Computed values

PET-MAD-S 1.6 (machine-learned potential) run on KSn2Se4 (space group No. 8) finished: formation energy from the elements = -0.72 eV/atom
PET-OMAD-S (machine-learned potential) run on La4PdPSe2 (space group No. 10) finished: formation energy from the elements = -1.54 eV/atom
r2SCAN+D3(BJ)-ATM run on LaRhGe2 (space group No. 63) finished: formation energy from the elements = -0.95 eV/atom
HSE06 run on MgV4S8 (space group No. 216) (remark: doubtful: it includes the strain energy of another functional's geometry) finished: formation energy from the elements = -1.24 eV/atom